Q: What does r²SCAN give for Tl2Se2O5 in P1, #1?
A: The m*_DOS (electrons) is 1.5 mₑ, the conduction band effective density of states Nc at 300 K is 4.6e+19 cm⁻³, the energy offset of the second conduction band from the first is 0.35 eV, the mh* is 3.3 mₑ, the hole DOS effective mass is 5.3 mₑ and the VB effective density of states at 300 K is 3.1e+20 cm⁻³.

Task: estimate the r²SCAN result for Ba3CdRe2O9 in P-3m1, #164.
Answer: m*_DOS (electrons) 4.2 mₑ, conduction band effective density of states Nc at 300 K 2.1e+20 cm⁻³, E(next same-spin CB) − E(lowest CB) 0.02 eV, mh* 2.4 mₑ, hole DOS effective mass 5.8 mₑ and VB effective density of states at 300 K 3.5e+20 cm⁻³